Computed values

crystal, case, method, remark, Ti 2p3/2 chemical shift referenced to the substrate's own Ti 2p3/2 line [eV], initial-state contribution to the Ti 2p3/2 core-level shift relative to the substrate peak [eV], final-state component of the Ti 2p3/2 CLS (referenced to the substrate line) [eV]
clean C54-TiSi₂(001) slab, "surface Ti atom (bonded to 8 Si, and to F of the adsorbate; 0.1 Å above the adsorbate-free surface's top heavy atom) beside intact adsorbed MoF6, surface concentration Γ = 0.64 nm⁻²", r2SCAN ΔSCF on r2SCAN+rVV10 geometries, "its lab check passed, but had no case like this; the thin slab distorts; the surface is metastable, as it has a lower form; partly dissociated, with a bond stretched by over 18%; at best metastable, as a reacted form is lower; a bond of the surface opens", 0.85, 1.28, -0.43